Compound  Symmetry  Theory  Remark  Result
TiPtGeSi  Pmn2$_1$  vdW-DF-C09  -  D(E) averaged from about 0.2 eV below to about 0.2 eV above E$_F$ 0.405 states/eV per atom
FeMn$_2$Si  F$\bar{4}$3m  OFR2  not the ground state; doubtful  D(E) averaged from about 0.2 eV below to about 0.2 eV above E$_F$ 0.342 states/eV per atom; Fermi-surface average of v$_F$ 1.671 10⁵ m/s; spin polarisation of the electronic states near the Fermi level 68.22 %; maximum spin magnetic moment on a single atom 2.280 μB
IrCoTi$_2$Zr$_2$Si$_4$  C222  hybrid DFT (HSE06)  -  D(E) averaged from about 0.2 eV below to about 0.2 eV above E$_F$ 0.373 states/eV per atom; spin polarisation of the electronic states near the Fermi level 21.51 %; maximum spin magnetic moment on a single atom 1.675 μB
Si$_7$C  Amm2  optB86b-vdW  -  D(E) averaged from about 0.2 eV below to about 0.2 eV above E$_F$ 0.082 states/eV per atom